[MACE-MPA-0 (machine-learned potential)] rhombohedral Al2O6Zn3 (space group #160): Hill shear modulus = 55.44 GPa, VRH Young's modulus = 149.6 GPa, elastic stiffness coefficient c11 = 233.5 GPa, elastic stiffness coefficient c12 = 144.8 GPa, elastic stiffness coefficient c13 = 105.5 GPa, elastic stiffness coefficient c33 = 308.7 GPa
[EAM (force field)] tetragonal Cu5Pd2Pt7W2 (space group #121): Hill shear modulus = 53.70 GPa, VRH Young's modulus = 148.8 GPa, elastic stiffness coefficient c11 = 308.4 GPa, elastic stiffness coefficient c12 = 151.8 GPa, elastic stiffness coefficient c13 = 203.0 GPa, elastic stiffness coefficient c33 = 227.6 GPa
[MACE-MPA-0 (machine-learned potential)] hexagonal AsBa (space group #194): Hill shear modulus = 20.98 GPa, VRH Young's modulus = 53.79 GPa, elastic stiffness coefficient c11 = 67.95 GPa, elastic stiffness coefficient c12 = 36.65 GPa, elastic stiffness coefficient c13 = 18.61 GPa, elastic stiffness coefficient c33 = 86.42 GPa
[rVV10] ZrTi3Te8 (space group R-3m): Hill shear modulus = 11.77 GPa, VRH Young's modulus = 31.13 GPa, elastic stiffness coefficient c11 = 66.85 GPa, elastic stiffness coefficient c12 = 18.73 GPa, elastic stiffness coefficient c13 = 16.03 GPa, elastic stiffness coefficient c33 = 38.06 GPa
[SevenNet-l3i5 (machine-learned potential)] monoclinic Be2Pb5S5Se2 (space group #8): Hill shear modulus = 9.16 GPa, VRH Young's modulus = 23.32 GPa, Poisson's ratio (Voigt–Reuss–Hill average) = 0.273, vL (polycrystal) = 2.252 km s⁻¹, S-wave velocity of the polycrystalline material = 1.257 km s⁻¹, elastic Debye temperature θD = 137.1 K
[Stillinger-Weber (force field)] CdZn3S2Se2 (space group Pmm2): Hill shear modulus = 29.75 GPa, VRH Young's modulus = 78.22 GPa, Poisson's ratio (Voigt–Reuss–Hill average) = 0.315, vL (polycrystal) = 4.733 km s⁻¹, S-wave velocity of the polycrystalline material = 2.462 km s⁻¹, elastic Debye temperature θD = 290.8 K
[SevenNet-0 (machine-learned potential)] monoclinic Al8AsN2P3Sb2 (space group #5): Hill shear modulus = 26.42 GPa, VRH Young's modulus = 71.59 GPa, Poisson's ratio (Voigt–Reuss–Hill average) = 0.355, vL (polycrystal) = 5.817 km s⁻¹, S-wave velocity of the polycrystalline material = 2.760 km s⁻¹, elastic Debye temperature θD = 342.8 K
[PET-OMat-S (machine-learned potential)] hexagonal nickel(II) selenide (space group #194): Hill shear modulus = 27.38 GPa, VRH Young's modulus = 75.85 GPa, elastic stiffness coefficient c11 = 151.8 GPa, elastic stiffness coefficient c12 = 98.25 GPa, elastic stiffness coefficient c13 = 83.43 GPa, elastic stiffness coefficient c33 = 158.0 GPa
[rigid-ion Morse (force field)] Ba3Sr2ZnO6 (space group C2): Hill shear modulus = 33.09 GPa, VRH Young's modulus = 84.61 GPa, Poisson's ratio (Voigt–Reuss–Hill average) = 0.279, vL (polycrystal) = 4.320 km s⁻¹, S-wave velocity of the polycrystalline material = 2.393 km s⁻¹, elastic Debye temperature θD = 303.2 K
[MACE-MPA-0 (machine-learned potential)] Nb2Ru (space group P-3m1): Hill shear modulus = 73.48 GPa, VRH Young's modulus = 199.2 GPa, elastic stiffness coefficient c11 = 329.9 GPa, elastic stiffness coefficient c12 = 187.0 GPa, elastic stiffness coefficient c13 = 185.7 GPa, elastic stiffness coefficient c33 = 296.4 GPa
[BLYP] orthorhombic ordered Si0.5Ge0.5 (space group #51): Hill shear modulus = 52.38 GPa, VRH Young's modulus = 122.5 GPa, Poisson's ratio (Voigt–Reuss–Hill average) = 0.170, Vickers hardness predicted by an empirical model = 7.909 GPa, vL (polycrystal) = 6.047 km s⁻¹, S-wave velocity of the polycrystalline material = 3.813 km s⁻¹
[EAM (force field)] cubic ordered W0.0625Mo0.9375 (space group #221): Hill shear modulus = 125.5 GPa, VRH Young's modulus = 326.0 GPa, elastic stiffness coefficient c11 = 458.9 GPa, elastic stiffness coefficient c12 = 175.2 GPa, elastic stiffness coefficient c44 = 115.7 GPa, Poisson's ratio (Voigt–Reuss–Hill average) = 0.299
[EAM (force field)] monoclinic CoCu (space group #5): Hill shear modulus = 61.54 GPa, VRH Young's modulus = 161.4 GPa, Poisson's ratio (Voigt–Reuss–Hill average) = 0.311, vL (polycrystal) = 5.025 km s⁻¹, S-wave velocity of the polycrystalline material = 2.631 km s⁻¹, elastic Debye temperature θD = 388.9 K
[MACE-MPA-0 (machine-learned potential)] tetragonal Co2CrNi9 (space group #123): Hill shear modulus = 108.6 GPa, VRH Young's modulus = 278.5 GPa, elastic stiffness coefficient c11 = 312.3 GPa, elastic stiffness coefficient c12 = 165.9 GPa, elastic stiffness coefficient c13 = 161.1 GPa, elastic stiffness coefficient c33 = 311.8 GPa
[EAM (force field)] tetragonal Co2CuNi (space group #119): Hill shear modulus = 68.64 GPa, VRH Young's modulus = 181.0 GPa, elastic stiffness coefficient c11 = 214.8 GPa, elastic stiffness coefficient c12 = 142.3 GPa, elastic stiffness coefficient c13 = 142.6 GPa, elastic stiffness coefficient c33 = 214.1 GPa
[MACE-MPA-0 (machine-learned potential)] tetragonal Al5Co3IrPt (space group #99): Hill shear modulus = 88.09 GPa, VRH Young's modulus = 231.2 GPa, elastic stiffness coefficient c11 = 317.6 GPa, elastic stiffness coefficient c12 = 130.5 GPa, elastic stiffness coefficient c13 = 175.3 GPa, elastic stiffness coefficient c33 = 252.0 GPa
[DFT-PBEsol] orthorhombic BeMg2SSe2 (space group #44): Hill shear modulus = 21.01 GPa, VRH Young's modulus = 56.46 GPa, Poisson's ratio (Voigt–Reuss–Hill average) = 0.343, vL (polycrystal) = 5.273 km s⁻¹, S-wave velocity of the polycrystalline material = 2.575 km s⁻¹
[PET-OMat-S (machine-learned potential)] tetragonal CoFe2Pt (space group #139): Hill shear modulus = 56.50 GPa, VRH Young's modulus = 148.2 GPa, elastic stiffness coefficient c11 = 157.7 GPa, elastic stiffness coefficient c12 = 88.61 GPa, elastic stiffness coefficient c13 = 141.0 GPa, elastic stiffness coefficient c33 = 235.1 GPa
[DFT-r2SCAN] orthorhombic GeHgLi2S2Se2 (space group #42): Hill shear modulus = 17.24 GPa, VRH Young's modulus = 45.14 GPa, Poisson's ratio (Voigt–Reuss–Hill average) = 0.309, vL (polycrystal) = 3.679 km s⁻¹, S-wave velocity of the polycrystalline material = 1.933 km s⁻¹
[PET-OMat-S (machine-learned potential)] orthorhombic ordered Nb2MoSi1.5Ge0.5 (space group #74): Hill shear modulus = 104.9 GPa, VRH Young's modulus = 266.8 GPa, maximum phonon frequency at Γ (simulation cell) = 446.8 cm⁻¹, E − E(Amm2 ordering) = 2.773 meV per atom, Poisson's ratio (Voigt–Reuss–Hill average) = 0.272, vL (polycrystal) = 6.645 km s⁻¹
[PET-OMAD-S (machine-learned potential)] rhombohedral ordered In0.25Ga0.75Sb0.75As0.25 (space group #160): Hill shear modulus = 25.91 GPa, VRH Young's modulus = 66.13 GPa, elastic stiffness coefficient c11 = 89.59 GPa, elastic stiffness coefficient c12 = 31.74 GPa, elastic stiffness coefficient c13 = 26.25 GPa, elastic stiffness coefficient c33 = 95.62 GPa
[SevenNet-0 (machine-learned potential)] tetragonal CdCu2Se4Si (space group #121): Hill shear modulus = 16.04 GPa, VRH Young's modulus = 44.07 GPa, elastic stiffness coefficient c11 = 75.33 GPa, elastic stiffness coefficient c12 = 54.31 GPa, elastic stiffness coefficient c13 = 50.47 GPa, elastic stiffness coefficient c33 = 66.15 GPa
[SevenNet-l3i5 (machine-learned potential)] rhombohedral AsBiCuRb5 (space group #160): Hill shear modulus = 2.25 GPa, VRH Young's modulus = 6.42 GPa, elastic stiffness coefficient c11 = 19.98 GPa, elastic stiffness coefficient c12 = 14.40 GPa, elastic stiffness coefficient c13 = 7.99 GPa, elastic stiffness coefficient c33 = 26.50 GPa
[SevenNet-l3i5 (machine-learned potential)] TaPtCu2 (space group Pmmn): Hill shear modulus = 48.73 GPa, VRH Young's modulus = 134.5 GPa, Poisson's ratio (Voigt–Reuss–Hill average) = 0.380, vL (polycrystal) = 4.147 km s⁻¹, S-wave velocity of the polycrystalline material = 1.827 km s⁻¹, elastic Debye temperature θD = 252.9 K
[PET-OMat-S (machine-learned potential)] orthorhombic ordered GaTa0.5Nb0.5O4 (space group #65), at a pressure of 6 GPa: Hill shear modulus = 89.61 GPa, VRH Young's modulus = 236.0 GPa, Poisson's ratio (Voigt–Reuss–Hill average) = 0.317, vL (polycrystal) = 7.011 km s⁻¹, S-wave velocity of the polycrystalline material = 3.629 km s⁻¹, elastic Debye temperature θD = 543.7 K
[PET-OMat-S (machine-learned potential)] tetragonal Ni5Pd3 (space group #123): Hill shear modulus = 69.79 GPa, VRH Young's modulus = 185.7 GPa, elastic stiffness coefficient c11 = 279.9 GPa, elastic stiffness coefficient c12 = 111.1 GPa, elastic stiffness coefficient c13 = 160.2 GPa, elastic stiffness coefficient c33 = 218.7 GPa
[PET-OMat-S (machine-learned potential)] CaRu4Sb12 skutterudite: Hill shear modulus = 38.86 GPa, VRH Young's modulus = 101.2 GPa, elastic stiffness coefficient c11 = 155.5 GPa, elastic stiffness coefficient c12 = 49.65 GPa, elastic stiffness coefficient c44 = 31.54 GPa, Poisson's ratio (Voigt–Reuss–Hill average) = 0.301
[EAM (force field)] orthorhombic AgCu3 (space group #59): Hill shear modulus = 29.77 GPa, VRH Young's modulus = 82.02 GPa, Poisson's ratio (Voigt–Reuss–Hill average) = 0.378, vL (polycrystal) = 4.072 km s⁻¹, S-wave velocity of the polycrystalline material = 1.806 km s⁻¹, elastic Debye temperature θD = 254.4 K
[MACE-MPA-0 (machine-learned potential)] tetragonal CdO4Sc2 (space group #111): Hill shear modulus = 24.08 GPa, VRH Young's modulus = 64.81 GPa, elastic stiffness coefficient c11 = 94.11 GPa, elastic stiffness coefficient c12 = 73.66 GPa, elastic stiffness coefficient c13 = 54.66 GPa, elastic stiffness coefficient c33 = 83.75 GPa
[MACE-MPA-0 (machine-learned potential)] tetragonal AuBi2CuSr4 (space group #123): Hill shear modulus = 15.65 GPa, VRH Young's modulus = 39.39 GPa, elastic stiffness coefficient c11 = 46.73 GPa, elastic stiffness coefficient c12 = 22.49 GPa, elastic stiffness coefficient c13 = 12.47 GPa, elastic stiffness coefficient c33 = 56.29 GPa
[PET-MAD-S 1.6 (machine-learned potential)] monoclinic ordered Ag2Sn0.5Ge0.5SeTe2 (space group #8): Hill shear modulus = 10.02 GPa, VRH Young's modulus = 27.86 GPa, Poisson's ratio (Voigt–Reuss–Hill average) = 0.390, vL (polycrystal) = 3.086 km s⁻¹, S-wave velocity of the polycrystalline material = 1.308 km s⁻¹, elastic Debye temperature θD = 140.9 K
[MACE-MPA-0 (machine-learned potential)] Ga3Al5P7As (space group R3m): Hill shear modulus = 41.84 GPa, VRH Young's modulus = 108.5 GPa, elastic stiffness coefficient c11 = 154.5 GPa, elastic stiffness coefficient c12 = 62.51 GPa, elastic stiffness coefficient c13 = 50.47 GPa, elastic stiffness coefficient c33 = 162.5 GPa